Calculated properties

a-InGaZnO4 model prepared by cooling at 270 K/ps, O atom (bonded to 1 In and 3 Zn; 3.28 Å from the defect) at an O vacancy holding two H (charge +2; as one H on metal and a hydroxyl; the missing O was bonded to 2 In and 1 Ga; nearest metals Ga at 1.8 Å, In at 2.4 Å, Zn at 2.9 Å, In at 3.0 Å and In at 3.7 Å)
functional: LAK on r2SCAN geometries
remark: such values missed their lab check; a learned potential made the glass
¹⁷O quadrupolar coupling constant C_Q: -2.77 MHz